According to r2SCAN ΔSCF, a Zn atom (neighbours O at 1.83, 1.93 and 1.95 Å; nearest metal Zn at 2.93 Å; 2.17 Å from the defect) at an O vacancy (charge +2; the missing O was bonded to 2 Ga and 1 Zn; nearest metals Zn at 2.2 Å, Ga at 2.9 Å, Ga at 3.4 Å, Ga at 3.4 Å and Zn at 3.4 Å) in amorphous Ga-Zn mixed oxide with a molar Ga-to-Zn ratio of 2:1 (remark: not checked against measurements; a learned potential made the glass; includes a lasting rearrangement of the glass; without the cell's charged background, about 0.2 eV higher per unit of positive charge) has a ΔE_B(Zn 2p) with respect to the pristine-film Zn average of 1.08 eV.
At the r2SCAN+rVV10 with PBEsol's Born charges and ε∞ level, Bi/Sc co-doped SrTiO3 perovskite (1 Bi replacing Sr and 1 Sc replacing Ti per 8 f.u.) (one quasi-random cell, stress-free, space group R3, pseudocubic axes a ≤ b ≤ c, single domain at 0 K and fixed strain) (remark: this method missed its lab check; the cell is polar, so this may be a frozen ferroelectric's response; omits the quantum motion that keeps real SrTiO3 non-polar) shows a lowest principal static dielectric constant of 42.8, a middle eigenvalue of ε_static of 84.5 and a largest principal static dielectric constant of 84.5.
According to DFT-PBEsol, the Pd–vacancy pair (V_Co–Pd_Co) in hcp Co (space group P63/mmc) (lowest-energy state along the hop path) (remark: a rival form or path lies close; the same calculation in RPBE missed its lab check) has a relaxation volume of 1.4 Å³.
At the DFT-HSE06 level, Re on W's site in WO3 (space group P21/c) (remark: not converged with the cell's size; a lower state may be missing; a charge may not be stable) shows a ZPL (h⁺ capture at q = 0) of 2.57 eV, a reorganisation energy λ for hole capture by a centre of charge 0 of 0.82 eV, an average phonon energy for hole capture in charge state 0 of 80 meV, a lower bound to the Huang-Rhys S factor for hole capture at a centre in charge state 0 of 10.1, a classical NMP hole-capture barrier (initial charge state 0) of 0.95 eV and a vertical emission energy for radiative hole capture by the 0 state of 1.76 eV.
At the RPBE//r2SCAN+rVV10 level, the ligand transfer F* + Si(CH3)4 → CH3* + SiF(CH3)3, which hands CH3 to a top Zr atom (originally bonded to 6 F) on amorphous ZrF4 (cell area 1.39 nm²) (remark: r2SCAN+rVV10 missed its lab check on barriers; one site of one small amorphous model) shows a ΔE‡ relative to the adsorbed state of 2.01 eV, an E_TS relative to the separated reactants of 2.35 eV, a reverse activation barrier relative to the adsorbed products of 1.43 eV and an overall barrier height with desorption, max(E_j − E_i) for state j after state i of 2.35 eV.
According to r2SCAN+rVV10 on r2SCAN geometries, Hf interstitial in hydrogenated amorphous silicon nitride (a-SiN:H, 20 at.% H) (q = +4 e, Fermi level in mid-gap, arithmetic mean over the global-minimum sites of the cells) (remark: not checked against measurements; the glass is a bond-switching model) has a dissolution energy relative to bulk Hf of 3.95 eV and a solution energy relative to a free Hf atom of -2.74 eV.
According to optB88-vdW//rev-vdW-DF2, SiH3 on CoSi2(111), Si-terminated, precovered with iPr-amd (1.3 nm⁻²) (1.49 nm² cell, iPr-amd: N,N'-diisopropylacetamidinate) (remark: the same calculation in rev-vdW-DF2 missed its lab check on clean surfaces) has a ΔE_form (ref. SiH4(g) and H2(g)) of -0.63 eV.
At the DFT-r2SCAN level, zirconium at the coincidence-lattice interface of iridium (111) with the (0001) face of β-phase Si3N4 (one solute atom per 1.60 nm², with Si3N4 strained 3.2% and 3.2% to fit a 25:3 surface-cell match at 30° rotation) (remark: not checked against measurements; an idealized interface, with no sites tried inside the Si3N4; the fracture surfaces are metastable; includes a transfer of charge that parted faces wouldn't have) shows a surface segregation energy E_seg^surf relative to substitution in bulk Ir, solute on the Si3N4 fracture surface (negative if bound) of 0.55 eV.